DFT results

Calculations on a loss peak (mostly the Si-H stretch of SiH bonded to Ge and two Si) in the infrared difference spectrum (after less before, reacting groups only, field normal to the surface, 20 cm-1 line width) of the step SiH4(g) → SiH3* + H* (at two bonded surface atoms (bare Ge and bare Ge)) on Si(110) with adsorbed H covering the rest of the surface (simulation cell of 1.3 nm²) with r2SCAN+rVV10 (remark: not checked against measurements; this method's intensities are noisy on Si and Ge, and weak ones by twofold or more; the product may have lower forms) yield a per-cell reduction in infrared intensity I_IR, from peak height as a single-line equivalent of 9.8 km/mol.

Calculations on a loss peak (mostly the antisymmetric Si-O stretch of O bonded to two Si) in the infrared difference spectrum (after less before, reacting groups only, field normal to the surface, 20 cm-1 line width) of the step O-SiH2I* + H2O → O-SiH2(OH)* + HI (earlier: SiH2I2 binds at O-H and loses I as HI) on hydroxylated α-cristobalite SiO₂(101) (single silanols, 4.9 OH/nm²) (simulation cell of 1.6 nm²) with r2SCAN+rVV10 (remark: not checked against measurements; the product may have lower forms) yield a per-cell reduction in infrared intensity I_IR, from peak height as a single-line equivalent of 220 km/mol.